First-principles data

tetragonal Cd3S4Sn (P4/mmm), Sb_S center (next to 5 Cd and 1 Sn), sublattice concentration 1/16
functional: DFT (r2SCAN)
unit-cell parameter a: 3.954 Å
c-axis lattice parameter: 11.22 Å
avg. dopant–NN distance (6 neighbors): 2.885 Å
relative change in volume per atom: 3.026 %

Cd4Hg3SeTe6 (P1)
functional: DFT (r2SCAN)
unit-cell parameter a: 4.611 Å
lattice parameter b: 10.27 Å
c-axis lattice parameter: 11.26 Å

Sn3Ge2Si7 (Cm)
functional: DFT (r2SCAN)
unit-cell parameter a: 13.43 Å
lattice parameter b: 4.049 Å
c-axis lattice parameter: 11.56 Å

trigonal ordered Cd0.5Zn0.5S0.75Se0.25 (P3m1)
functional: DFT (r2SCAN)
unit-cell parameter a: 4.021 Å
c-axis lattice parameter: 13.28 Å
D_calc: 4.740 g/cm3
average distance from each atom to its closest neighbor: 2.401 Å
avg. distance from Se to its 4 NNs: 2.509 Å

orthorhombic Fe6Ga6Y (Immm)
functional: DFT (PBEsol)
unit-cell parameter a: 4.953 Å
lattice parameter b: 8.358 Å
c-axis lattice parameter: 8.525 Å

tetragonal dihafnium silicide (I4/mcm), Y_Hf center, sublattice concentration 1/16
functional: DFT (r2SCAN)
unit-cell parameter a: 6.591 Å
c-axis lattice parameter: 5.191 Å
avg. dopant–NN distance (15 neighbors): 3.213 Å
relative change in volume per atom: 1.787 %

dolomite-type C2MgO6Sr
functional: DFT (r2SCAN)
unit-cell parameter a: 4.912 Å
c-axis lattice parameter: 16.45 Å

orthorhombic C2ScTa (Pmmn)
functional: DFT (r2SCAN)
unit-cell parameter a: 3.203 Å
lattice parameter b: 4.527 Å
c-axis lattice parameter: 6.477 Å